Computed values

A Zn atom (bonded to 4 O; 3.81 Å from the defect) at an O vacancy holding one H (charge -1; as H on metal; the missing O was bonded to 1 In and 2 Zn; nearest metals Zn at 1.2 Å, In at 1.8 Å, Zn at 2.0 Å, Zn at 3.2 Å and Zn at 3.3 Å) in amorphous multicomponent oxide with In, Ga and Zn cations in a mole ratio of 2:1:3 was studied in LAK on r2SCAN geometries (remark: such values missed their lab check; a learned potential made the glass; it may ionize in a larger cell; metals trap two of the electrons, and in HSE06 such forms are almost never as stable as charge +1), where its C_Q (e²qQ/h) of ⁶⁷Zn equals 24.9 MHz.
A Zn atom (bonded to 4 O; 2.56 Å from the defect) at interstitial H (charge +1; as a hydroxyl; nearest metals In at 2.4 Å, Zn at 2.6 Å, In at 2.6 Å, In at 2.9 Å and Ga at 3.0 Å) in amorphous multicomponent oxide with In, Ga and Zn cations in a mole ratio of 3:1:1 was studied in HSE06 on r2SCAN geometries (remark: such values missed their lab check; a learned potential made the glass), where its C_Q (e²qQ/h) of ⁶⁷Zn equals -16.0 MHz.
Within LAK on r2SCAN geometries, a Zn atom (bonded to 4 O at 1.91 to 2.08 Å) in amorphous In-Zn oxide (In:Zn = 1:5) (defect-free, quenched sample 5) (remark: such values missed their lab check; a learned potential made the glass) is found to have a C_Q (e²qQ/h) of ⁶⁷Zn of -16.7 MHz.
Within LAK on r2SCAN geometries, a Zn atom (bonded to 4 O at 1.89 to 2.11 Å) in amorphous Ga-Zn-O with Ga:Zn = 1:5 (melt-quench model no. 6, without defects) (remark: such values missed their lab check; a learned potential made the glass) is found to have a C_Q (e²qQ/h) of ⁶⁷Zn of 42.6 MHz.
A Zn atom (bonded to 4 O; 3.61 Å from the defect) at an O vacancy holding one H (charge -1; as H on metal; the missing O was bonded to 1 In and 3 Zn; nearest metals Zn at 1.9 Å, Zn at 2.0 Å, Zn at 2.1 Å, In at 2.2 Å and Zn at 3.1 Å) in amorphous In-Zn oxide (In:Zn = 1:3) was studied in LAK on r2SCAN geometries (remark: such values missed their lab check; a learned potential made the glass; it may ionize in a larger cell; metals trap two of the electrons, and in HSE06 such forms are almost never as stable as charge +1), where its C_Q (e²qQ/h) of ⁶⁷Zn equals -17.3 MHz.
A Zn atom (bonded to 4 O; to 5 O without the defect; 2.61 Å from the defect) at interstitial H (charge -1; as a hydroxyl; nearest metals Zn at 2.5 Å, Zn at 2.6 Å, Zn at 2.6 Å, Zn at 2.6 Å and In at 2.7 Å) in amorphous In-Ga-Zn oxide (In:Ga:Zn = 1:1:2) was studied in r²SCAN (remark: such values missed their lab check; a learned potential made the glass; it may ionize in a larger cell; metals trap two of the electrons, and in HSE06 such forms are almost never as stable as charge +1; includes a lasting rearrangement of the glass; the sign means little, as η is near 1), where its C_Q (e²qQ/h) of ⁶⁷Zn equals 22.5 MHz and its η (EFG) equals 0.92.
Within r2SCAN with semicore states, a Zn atom (bonded to 4 O at 1.91 to 2.04 Å) in amorphous In-Zn-O with In:Zn = 1:2 (melt-quench model no. 7, without defects) (remark: such values missed their lab check; a learned potential made the glass) is found to have a C_Q (e²qQ/h) of ⁶⁷Zn of -21.5 MHz.
Within LAK on r2SCAN geometries, a Zn atom (bonded to 4 O; 3.46 Å from the defect) at interstitial H (charge -1; as H on metal; nearest metals Zn at 1.7 Å, In at 1.9 Å, Zn at 2.8 Å, Zn at 3.0 Å and Zn at 3.4 Å) in amorphous In-Zn-O with In:Zn = 2:1 (remark: such values missed their lab check; a learned potential made the glass; usually not the lowest form at this charge; includes a lasting rearrangement of the glass) is found to have a C_Q (e²qQ/h) of ⁶⁷Zn of -26.1 MHz.
A Zn atom (bonded to 4 O at 1.87 to 2.11 Å) in amorphous multicomponent oxide with In, Ga and Zn cations in a mole ratio of 1:4:1 (melt-quench model no. 5, without defects) was studied in LAK on r2SCAN geometries (remark: such values missed their lab check; a learned potential made the glass), where its C_Q (e²qQ/h) of ⁶⁷Zn equals -31.6 MHz.
A Zn atom (with a share of the trapped electrons; neighbours O at 1.93, 2.02 and 2.14 Å; nearest metal Zn at 2.36 Å; 4.3 Å from the defect) at interstitial H (charge -1; as a hydroxyl; nearest metals Zn at 2.3 Å, In at 2.5 Å, Ga at 2.8 Å, In at 3.0 Å and Zn at 3.2 Å) in amorphous multicomponent oxide with In, Ga and Zn cations in a mole ratio of 5:1:6 was studied in LAK on r2SCAN geometries (remark: such values missed their lab check; a learned potential made the glass; it may ionize in a larger cell; metals trap two of the electrons, and in HSE06 such forms are almost never as stable as charge +1; includes a lasting rearrangement of the glass), where its C_Q (e²qQ/h) of ⁶⁷Zn equals -21.0 MHz and its η (EFG) equals 0.85.
A Zn atom (bonded to 4 O at 1.95 to 2.03 Å) in amorphous Ga-Zn-O with Ga:Zn = 1:1 (melt-quench model no. 7, without defects) was studied in r2SCAN with semicore states (remark: such values missed their lab check; a learned potential made the glass), where its C_Q (e²qQ/h) of ⁶⁷Zn equals 10.0 MHz.
A Zn atom (bonded to 4 O; 2.90 Å from the defect) at an O vacancy holding one H (charge -1; as H on metal; the missing O was bonded to 1 In, 1 Ga and 1 Zn; nearest metals Ga at 1.7 Å, Zn at 1.7 Å, In at 2.4 Å, Ga at 2.6 Å and In at 2.9 Å) in amorphous InGaZnO4 (a-InGaZnO4) was studied in HSE06 on r2SCAN geometries (remark: such values missed their lab check; a learned potential made the glass; it may ionize in a larger cell; metals trap two of the electrons, and in HSE06 such forms are almost never as stable as charge +1), where its C_Q (e²qQ/h) of ⁶⁷Zn equals 16.2 MHz.
Within HSE06 on r2SCAN geometries, a Zn atom (with a share of the trapped electrons; neighbours O at 1.90, 2.08 and 2.35 Å; nearest metal Ga at 2.42 Å; 2.07 Å from the defect) at an O vacancy holding one H (charge -1; as H on metal; the missing O was bonded to 1 In, 1 Ga and 2 Zn; nearest metals Ga at 2.0 Å, Zn at 2.1 Å, Zn at 2.1 Å, In at 2.5 Å and Ga at 3.3 Å) in amorphous multicomponent oxide with In, Ga and Zn cations in a mole ratio of 3:1:2 (remark: such values missed their lab check; a learned potential made the glass; it may ionize in a larger cell; metals trap two of the electrons, and in HSE06 such forms are almost never as stable as charge +1; the sign means little, as η is near 1) is found to have a C_Q (e²qQ/h) of ⁶⁷Zn of 34.3 MHz and a η (EFG) of 0.95.
A Zn atom (bonded to 4 O at 1.92 to 2.07 Å) in amorphous Ga-Zn-O with Ga:Zn = 2:1 (melt-quench model no. 4, without defects) was studied in r2SCAN with semicore states (remark: such values missed their lab check; a learned potential made the glass), where its C_Q (e²qQ/h) of ⁶⁷Zn equals 23.7 MHz.
Within HSE06 on r2SCAN geometries, a Zn atom (bonded to 4 O; 3.83 Å from the defect) at an O vacancy with one H 3.8 Å away (charge -1; as H on metal; the missing O was bonded to 1 Ga and 2 Zn; the metals nearest to the vacant site are In at 1.6 Å, In at 1.8 Å, Zn at 1.9 Å, Zn at 3.5 Å and In at 3.6 Å) in amorphous multicomponent oxide with In, Ga and Zn cations in a mole ratio of 5:1:3 (remark: such values missed their lab check; a learned potential made the glass; it may ionize in a larger cell; metals trap two of the electrons, and in HSE06 such forms are almost never as stable as charge +1; the sign means little, as η is near 1) is found to have a C_Q (e²qQ/h) of ⁶⁷Zn of 18.2 MHz.
A Zn atom (bonded to 4 O; 2.57 Å from the defect) at interstitial H (charge -1; as a hydroxyl; nearest metals Zn at 2.6 Å, In at 2.6 Å, In at 2.7 Å, In at 2.8 Å and In at 2.8 Å) in amorphous In-Zn oxide (In:Zn = 5:1) was studied in HSE06 on r2SCAN geometries (remark: such values missed their lab check; a learned potential made the glass; it may ionize in a larger cell; metals trap two of the electrons, and in HSE06 such forms are almost never as stable as charge +1; includes a lasting rearrangement of the glass; the sign means little, as η is near 1), where its C_Q (e²qQ/h) of ⁶⁷Zn equals -25.6 MHz.
A Zn atom (bonded to 4 O; 3.16 Å from the defect) at interstitial H (charge -1; as a hydroxyl; nearest metals In at 2.6 Å, In at 2.7 Å, In at 2.8 Å, Zn at 3.2 Å and In at 3.2 Å) in amorphous In-Ga-Zn oxide (In:Ga:Zn = 4:1:1) was studied in HSE06 on r2SCAN geometries (remark: such values missed their lab check; a learned potential made the glass; it may ionize in a larger cell; metals trap two of the electrons, and in HSE06 such forms are almost never as stable as charge +1), where its C_Q (e²qQ/h) of ⁶⁷Zn equals 16.8 MHz.
Within r2SCAN with semicore states, a Zn atom (bonded to 4 O at 1.93 to 2.03 Å) (the higher in coupling of 2 such) in amorphous multicomponent oxide with In, Ga and Zn cations in a mole ratio of 1:3:6 (melt-quench model no. 8, without defects) (remark: such values missed their lab check; a learned potential made the glass) is found to have a C_Q (e²qQ/h) of ⁶⁷Zn of 26.9 MHz.
Within r²SCAN, a Zn atom (with a share of the trapped electrons; neighbours O at 2.00, 2.01 and 2.03 Å; nearest metal Zn at 2.61 Å; 1.9 Å from the defect) at an O vacancy (charge 0; the missing O was bonded to 4 Zn; nearest metals Zn at 1.6 Å, Zn at 1.9 Å, Zn at 1.9 Å, Zn at 3.0 Å and In at 3.6 Å) in amorphous multicomponent oxide with In, Ga and Zn cations in a mole ratio of 1:1:4 (remark: such values missed their lab check; a learned potential made the glass) is found to have a C_Q (e²qQ/h) of ⁶⁷Zn of 16.9 MHz and a η (EFG) of 0.42.
A Zn atom (bonded to 5 O; 3.72 Å from the defect) at an O vacancy holding two H (charge +2; as one H on metal and a hydroxyl; the missing O was bonded to 1 Ga and 3 Zn; nearest metals Ga at 1.7 Å, Zn at 2.3 Å, Zn at 2.8 Å, Zn at 3.0 Å and Zn at 3.4 Å) in amorphous Ga-Zn-O with Ga:Zn = 1:2 was studied in LAK on r2SCAN geometries (remark: such values missed their lab check; a learned potential made the glass), where its C_Q (e²qQ/h) of ⁶⁷Zn equals -13.5 MHz.
A Zn atom (bonded to 5 O; 2.77 Å from the defect) at an O vacancy (charge +2; the missing O was bonded to 2 Ga and 2 Zn; nearest metals Ga at 2.2 Å, Ga at 2.4 Å, Zn at 2.5 Å, Zn at 2.8 Å and Ga at 3.4 Å) in amorphous Ga-Zn-O with Ga:Zn = 5:1 was studied in HSE06 on r2SCAN geometries (remark: such values missed their lab check; a learned potential made the glass), where its C_Q (e²qQ/h) of ⁶⁷Zn equals -10.2 MHz.
A Zn atom (bonded to 4 O; 3.46 Å from the defect) at an O vacancy with one H 3.9 Å away (charge -1; as H on metal; the missing O was bonded to 2 Ga and 1 Zn; the metals nearest to the vacant site are Zn at 1.2 Å, Ga at 1.8 Å, Ga at 2.2 Å, Zn at 3.1 Å and Zn at 3.6 Å) in amorphous multicomponent oxide with In, Ga and Zn cations in a mole ratio of 1:3:2 was studied in r²SCAN (remark: such values missed their lab check; a learned potential made the glass; metals trap two of the electrons, and in HSE06 such forms are almost never as stable as charge +1; includes a lasting rearrangement of the glass), where its C_Q (e²qQ/h) of ⁶⁷Zn equals -19.3 MHz and its η (EFG) equals 0.73.
Within LAK on r2SCAN geometries, a Zn atom (bonded to 4 O; 2.50 Å from the defect) at interstitial H (charge -1; as a hydroxyl; nearest metals Zn at 2.4 Å, Zn at 2.5 Å, In at 2.6 Å, Ga at 2.9 Å and Ga at 3.3 Å) in amorphous multicomponent oxide with In, Ga and Zn cations in a mole ratio of 2:3:1 (remark: such values missed their lab check; a learned potential made the glass; metals trap two of the electrons, and in HSE06 such forms are almost never as stable as charge +1; includes a lasting rearrangement of the glass) is found to have a C_Q (e²qQ/h) of ⁶⁷Zn of -17.4 MHz.